Calculated properties

1. Si (Fd$\bar{3}$m, cubic), ordered Ge-for-Si substitution (1 per 2 Si sites), F$\bar{4}$3m SiGe cell, zero net charge, (111)[11$\bar{2}$] shear deformation with all other strains free to relax: r2SCAN relative volume change at 21% shear strain -1.1 %, relative volume change at 24.5% shear strain -1.6 %, relative volume change at 28% shear strain -2.2 %, relative volume change at 31.5% shear strain -2.9 %, relative volume change at 35% shear strain -3.7 %, relative volume change at 38.5% shear strain -4.4 %
2. amorphous SiO$_2$ with 4.1×10¹⁴ OH/cm², (2,4-dimethylpentadienyl)(ethylcyclopentadienyl)ruthenium adsorbed on a full inhibitor layer of acetic acid (bound by AcOH + OH* → C2H3O2* + H2O; 3.4 per nm²), 1.45 nm² supercell: transition-state theory on ωB97M-V//r2SCAN+rVV10 (remark: not checked against measurements; crowded by its periodic images; one patch of a glass that a learned potential made; the slab has a lower form; with estimated vibrations) Arrhenius parameter E$_a$ of molecular desorption at 250 °C 0.76 eV, decadic logarithm of the molecular desorption rate constant in s⁻¹ at 150 °C 9.9, decadic logarithm of the molecular desorption rate constant in s⁻¹ at 250 °C 11.6, decadic logarithm of the molecular desorption rate constant in s⁻¹ at 350 °C 12.8
3. free-standing (011) slab of antipolar orthorhombic (Pbca) Hf$_{0.5}$Zr$_{0.5}$O$_2$ with 8 cation layers, Miller indices referred to a 10.0 × 5.2 × 5.1 Å cell, alternating Hf and Zr planes, clean surface: r2SCAN+rVV10 (remark: this method missed its lab check) percentage change from bulk in the separation of cation layers 7 and 8 (labelled from the surface whose vacuum level is higher) -10.3 %
4. AlH(CH$_3$)F(a) → AlHF(a) + CH$_3$(a) at the Al-terminated Al$_3$Ta(110) surface: rev-vdW-DF2 (remark: this method puts whole depositions too far uphill) reaction energy at infinite separation of the adsorbed species 0.76 eV
5. HfO$_2$:Y,Nb (3.12 and 3.12 cat%, respectively) in the monoclinic P21/c phase, 0 GPa, Hf$_{30}$YNbO$_{64}$ quasirandom supercell, single configuration: r2SCAN+rVV10 effective coordination number of yttrium 6.8, average length of bonds to Y 2.246 Å, effective coordination number of hafnium 6.7, average length of bonds to Hf 2.126 Å, effective coordination number of niobium 6.5, average length of bonds to Nb 2.043 Å
6. low-density amorphous InGaZnO$_4$ (5.24 g/cm³), H atom (neighbours Zn at 1.79 Å (which has 3 O), In at 1.86 Å (5 O); nearest O at 2.60 and 2.64 Å) at interstitial H (charge -1; as H on metal; nearest metals Zn at 1.8 Å, In at 1.9 Å, In at 2.8 Å, Ga at 2.8 Å and In at 3.1 Å): LAK on r2SCAN geometries (remark: such values missed their lab check, which had only other elements; a learned potential made the glass; usually not the lowest form at this charge) ²H quadrupole coupling constant C_Q 0.055 MHz, η (EFG) 0.17
7. dissociative (e,2e) reaction of gas-phase ScI$_2$ leading to neutral ScI and the I⁺ ion: r2SCAN-D4//ωB97X-D3(BJ) (remark: not checked against measurements; includes a large, rough spin-orbit shift; a ground state's spin is unsure) thermochemical threshold at 0 K 13.91 eV
8. the reaction TaCl5(g) + 9 SiH2I2(g) → TaSi2(s) + 9/2 SiI4(g) + 5/2 SiCl2(g) + 9 H2(g): optB88-vdW//rev-vdW-DF2 (remark: this method missed its lab check, putting depositions too far uphill) ZPE-uncorrected reaction energy (electronic energies only) 2.27 eV, ΔG at 200 °C with each gas at 1 bar -0.76 eV, ΔG at 300 °C with each gas at 1 bar -1.32 eV, ΔG at 400 °C with each gas at 1 bar -1.88 eV
9. bond scission of adsorbed CH$_2$CO that gives CH$_2$C* and O* on ruthenium (0001): harmonic transition-state theory on optB88-vdW//rev-vdW-DF2 (remark: the same calculation in rev-vdW-DF2 missed its lab check on barriers) log10 k$_{fwd}$ (s⁻¹) at 200 °C 2.6, log10 k$_{fwd}$ (s⁻¹) at 300 °C 4.4, log10 k$_{fwd}$ (s⁻¹) at 400 °C 5.7, log10 k$_b$ (s⁻¹ per site, unit coverages) at 300 °C -5.0, log10 of the reactive sticking coefficient at 300 °C 0.0
10. bare wurtzite ZnO(10-10), ordered monolayer of the thiol C4H10S (R-SH → RS* + H*, R = butyl, H* on a surface anion), packing density 4.47 molecules/nm², 3 per supercell: BEEF-vdW on rev-vdW-DF2 geometries (remark: not checked against measurements) per-molecule reaction energy ΔE$_r$ (from the uncoated surface and gaseous reactant, ΔE$_r$ < 0 favorable) -1.76 eV
11. h-BN, $\mathrm{La_{B}}$: r2SCAN+rVV10 with HSE06 band edges (remark: the carriers may be the host's own; such peaks were too low in GaN) PL peak position for radiative electron capture by the +1 charge state 3.89 eV
12. antipolar orthorhombic (Pbca) ZrO2 with Ca on 3.12% of the cation sites and compensating vacancies on 1.56% of the O sites, clamped to the polar phase's (001) plane at +1% biaxial strain, in its own lowest orientation, one quasi-random Zr31CaO63 cell: HSE06 on r2SCAN+rVV10 geometries (remark: not checked against measurements) ΔE relative to the polar Pca2_1 film -9.3 meV per formula unit
13. (Ca, Si)-codoped w-AlN with Ca on 16.7% and Si on 16.7% of cation sites, zero pressure, one Al$_{32}$Ca$_8$Si$_8$N$_{48}$ SQS, single-domain state: LDA (remark: the same calculation in r2SCAN+rVV10 missed its lab check; functionals disagree widely) piezoelectric charge coefficient (d33) 6.8 pm/V, piezoelectric strain coefficient d33,f of a laterally clamped film, along c 4.54 pm/V
14. diamond-cubic Ge, $\mathrm{Ni_{i}}$: HSE06 (remark: an unsure finite-size correction; a lower state may be missing; spin-orbit coupling matters here, and is left out; less sure for a partly filled d or f shell; a charge may not be stable; this method missed its lab check) transition level ε(1+/0) measured from the VBM 0.07 eV, transition level ε(1+/0) measured down from the CBM 0.69 eV
15. organosilicate glass (SiCOH) with CH3/Si = 1 (Si$_{22}$C$_{22}$O$_{33}$H$_{66}$ model), reaction Si-O + HBr → Si-Br + H-O of one molecule with one Si-O bond, selected typical bond: 1.63 Å, target Si coordination: 3 O and 1 C, leaving O coordination: 2 Si, bond angle at that O: 148°, reported for the transition state: r2SCAN+rVV10 (remark: the glass is a bond-switching model) Si···O separation of the attacked centre and the leaving atom 2.10 Å, Si···Br separation of the attacked centre and the guest molecule's Br 2.48 Å, d(Br_molecule–H_transferred) 2.45 Å, distance between the leaving O and the transferred H 0.98 Å
16. isolated neutral Li–Cs atom pair, lowest-lying state found, central collision (b = 0), energy in the centre-of-mass frame: scalar-relativistic CCSD(T) (remark: not checked against measurements) minimum approach distance at an energy of 10 eV 1.486 Å, minimum approach distance at an energy of 30 eV 1.147 Å, minimum approach distance at an energy of 100 eV 0.802 Å, minimum approach distance at an energy of 300 eV 0.559 Å, minimum approach distance at an energy of 1000 eV 0.3448 Å, minimum approach distance at an energy of 3000 eV 0.2095 Å
17. α-Al2O3 (R-3c), Cl on O's site next to interstitial H, charge +2, C1 symmetry: PBEsol at r2SCAN's lattice d(H–O) at the defect 1.009 Å, d(H···O) from the defect H to the closest acceptor it faces 1.677 Å
18. Σ59 (7-13)[11-2] symmetric tilt grain boundary in rock-salt HfN: r2SCAN distance from the center of the largest interstitial hole to the nearest nucleus 2.31 Å
19. clean TiN(100) with adsorbed SF$_4$, coverage 0.86 per nm², reacted: split into SF (on Ti) and 3 × F (on Ti), 3 S-F bonds opened: rev-vdW-DF2 d$_{min}$(F_ads-Ti_surf) 1.80 Å
20. a single Mo adatom on Mo(110) with Ta in a quarter of its top layer: RPBE (remark: not checked against measurements; the added element's arrangement is assumed) hopping barrier along the easiest diffusion direction 1.065 eV
21. MoO$_2$Cl$_2$ on AlN(0001) where each top Al atom carries either NH$_2$ (three in four) or NH$_3$ (one in four), molecular adsorption, coverage 1.00 nm⁻²: ωB97M-V//r2SCAN+rVV10 (remark: not checked against measurements; the slab has an unscreened polarization field) adsorbate binding energy E$_b$ (more negative = stronger binding) -0.60 eV
22. (0001) face of 4H-SiC with every outermost silicon atom terminated by a single OH, etch step (*C)3Si(OH) + H2O(g) → (*C)2Si(OH)2 + *CH (H2O breaking the Si-C back bond), 0.98 nm² surface cell: HSE06-D3(BJ)//r2SCAN+rVV10 (remark: on the hexagonally stacked one of this polytype's two terraces; the saddle covers only a later part of the step) calculated band gap of the thin slab at the transition state, including surface states 3.17 eV
23. AlCo (Pm$\bar{3}$m, cubic), $\mathrm{F_{i}}$, most stable position, F coordination: 2 Al + 2 Co: r2SCAN (remark: run without spin, though r2SCAN would give the crystal moments; rough, from a coarse k-mesh) V$_{rel}$ 13.4 Å3
24. wurtzite GaN (P6$_3$mc, hexagonal), $\mathrm{S_{N}}$, 1×10²⁰ cm⁻³ of defects in the +1 charge state, neglecting phonon-carrier scattering: PBEsol (partly with r2SCAN force constants) + T-matrix and Boltzmann transport (remark: the same calculation in r2SCAN missed its lab check on dopants that give free carriers; the defect's scattering is probably a little low) mean inverse phonon lifetime at 1 THz from defect-induced force-constant changes alone 0.019 ns⁻¹, mean inverse phonon lifetime at 1.5 THz from defect-induced force-constant changes alone 0.11 ns⁻¹, mean inverse phonon lifetime at 2 THz from defect-induced force-constant changes alone 0.48 ns⁻¹, mean inverse phonon lifetime at 3 THz from defect-induced force-constant changes alone 6.4 ns⁻¹, mean inverse phonon lifetime at 4 THz from defect-induced force-constant changes alone 66 ns⁻¹, mean inverse phonon lifetime at 6 THz from defect-induced force-constant changes alone 36 ns⁻¹